First-principles data

Within DFT (r2SCAN), a free-standing 1.14 nm thick (110) film of tetragonal WSi₂ in #139 (slab of 5 atomic layers, ordered Cl adlayer (5.6 atoms/nm²) on the top surface) is found to have an adsorbate height h_Cl measured from the film's topmost atom of 2.37 Å and a minimum distance between adsorbed Cl and its nearest W neighbor of 2.37 Å.